First-principles data

## tetragonal Au₂Cu₂Sn in P4/mbm, no. 127, substitutional aluminum on the tin site, 1 out of 6
r2SCAN results
a-axis lattice constant: 6.903 Å
c lattice constant: 3.394 Å
mean dopant–neighbour distance over the 4 closest atoms: 2.684 Å
volumetric strain based on volume per atom: -1.463 %